Computed values

Calculations on calcium substituting for hafnium in OII-hafnium oxide (site fraction 1/16) with HSE06 (remark: doubtful: it includes the strain energy of another functional's geometry) yield a ΔE_sub of 8.0 eV.